Computed values

| crystal | symmetry | method | volume [A^3/atom] |
|---|---|---|---|
| tetragonal V₂TaHfGe₂ | P4mm | r2SCAN | 16 |
| monoclinic Bi₆In₃CaSr₂ | C2/m | PET-OMat-S (machine-learned potential) | 31 |